## clean GaAs (110), reaction PH3(g) → PH2* + H* (dissociative adsorption; PH2 goes to the In atom and H to the As atom) at two bonded surface atoms (bare In and bare As), slab model with a 1.35 nm² lateral cell
ωB97M-V//r2SCAN+rVV10 results
remark: r2SCAN+rVV10 missed its lab check on barriers; the adsorbed state is at another site
activation barrier (from the adsorbed state): 1.80 eV

## hydrogen-terminated Ge(111) surface, reaction H* + H* → H2(g) (recombinative desorption) at two neighbouring top atoms (Ge-H and Sn-H), slab model with a 1.25 nm² lateral cell
r2SCAN+rVV10 results
remark: this method missed its lab check on barriers
activation barrier: 1.43 eV
reverse barrier (from the adsorbed products): 0.28 eV

## clean AlAs(110), reaction NH3(g) → NH2* + H* (dissociative adsorption; NH2 goes to the Al atom and H to the As atom) at two bonded surface atoms (bare Al and bare As), 1.36 nm² cell
r2SCAN+rVV10 results
remark: this method missed its lab check on barriers
activation barrier (from the adsorbed state): 1.90 eV
transition-state energy (relative to the separated reactants): 0.10 eV
reverse barrier: 0.49 eV

## BaF2 (111), ligand transfer F* + Hacac → acac* + HF, which hands acac to a top Ba atom (originally bonded to 7 F), periodic surface cell, 1.48 nm² in area
r2SCAN+rVV10 results
remark: this method missed its lab check on barriers; a lower path may exist
activation barrier (from the adsorbed state): 0.78 eV
transition-state energy (relative to the separated reactants): -0.07 eV
reverse barrier (from the adsorbed products): 0.47 eV
overall barrier (largest rise from any state to a later one, desorption included): 1.11 eV